formula, space group, case, method, remark, result
bare Cu2O(111), -, "surface O atom (bonded to 3 Cu, and to Al of the adsorbate; 0.4 Å below the adsorbate-free surface's top heavy atom) beside reacted AlMe2(OiPr) (split into C4H10AlO (on Cu and O) and CH3 (on O)), coverage 0.81 per nm²", r²SCAN on r²SCAN+rVV10 geometries, "another termination may be more stable; the surface is metastable, as it has a lower form; includes a rearrangement of the slab; other products may be lower", "atoms-in-molecules (AIM) charge on O in the ground state -1.31 e; O Bader charge (core-hole state, incl. hole charge) -0.85 e"
reaction Rh(EtCp)(cod)* → Rh(EtCp)* + cod* on Rh(211) precovered with 1.1 (EtCp) per nm², -, "1.78 nm² cell, cod: 1,5-cyclooctadiene", RPBE//rev-vdW-DF2, DFT didn't follow the whole path, transition-state energy relative to the gas-phase reactant 1.49 eV
amorphous In-Ga-O with In:Ga = 2:1, -, "O atom (bonded to 1 In and 2 Ga; 3.82 Å from the defect) at an O vacancy (charge 0; the missing O was bonded to 1 In and 2 Ga; nearest metals Ga at 1.5 Å, In at 2.1 Å, Ga at 2.1 Å, In at 3.0 Å and In at 3.5 Å)", LAK on r²SCAN geometries, such values missed their lab check; a learned potential made the glass, ¹⁷O quadrupolar coupling constant C_Q 5.57 MHz
the gas-phase ligand exchange Sn(CH3)4 + Zn(C2H5)2 → Sn(C2H5)(CH3)3 + Zn(C2H5)(CH3), -, -, ωB97M-V//ωB97X-D3(BJ), not checked against measurements, enthalpy barrier at 298 K with respect to the free reactants on the singlet potential energy surface 127.8 kJ mol⁻¹
"SiGe etching by aqueous HF2⁻ plus NH4⁺ (cluster SiH2(OH)-GeH3, Si-Ge bond broken)", -, "3 additional explicit water molecules, 1 M preassociated etchant, associative pathway", ωB97M-V/C-PCM//B3LYP-D4, this method missed its lab check; ωB97M-V's barriers for Ge and SiGe are far above those from measured etch rates, ΔG‡ at 25 °C (maximum rise in G from the reactants or any prior minimum) 65.3 kJ mol⁻¹; lg(k/s⁻¹) per bond from Eyring theory at 25 °C and c(preassociated etchant) = 1 mol/L 1.4
zinc-blende GaAs, F-43m, "O on As's site next to Si on Ga's site, charge +1, spin 1/2, about C1 symmetry, nucleus: Ga with 3 As at 2.45 to 2.48 Å, with the most spin", HSE06, this charge is never the stable one; the isotropic part lacks core polarization, isotropic hf interaction constant a of ⁶⁹Ga 1725 MHz; dipolar hyperfine coupling T(⁶⁹Ga) (A∥ = A_iso + 2T) 75.9 MHz
"2×1-reconstructed diamond(001) surface, otherwise fully H-terminated", -, "reaction B(CH3)3(g) → B(CH3)2* + CH3* (dissociative adsorption) at the two atoms of one dimer (bare C and bare C), in-plane supercell area 1.01 nm²", RPBE//r²SCAN+rVV10, r2SCAN+rVV10 missed its lab check on barriers, "activation energy from the adsorbed state 1.23 eV; ΔE‡ measured from the infinitely separated reactants 1.50 eV; reverse activation energy 2.15 eV; maximum uphill energy along the reaction pathway, from any state to any later one 1.50 eV"
rutile TiO2, P42/mnm, "Ru on Ti's site, charge +3, spin 1/2, about Cs symmetry, nucleus: O with 1 Ru at 1.74 Å and 2 Ti at 2.19 to 2.20 Å, 1.74 Å from the atom with the most spin", r²SCAN on HSE06 geometries, in a test radical the isotropic part was over 25% off the all-electron value, a_iso(¹⁷O) -0.50 MHz; anisotropic part b of the ¹⁷O hyperfine interaction (A∥ = a_iso + 2b) 0.49 MHz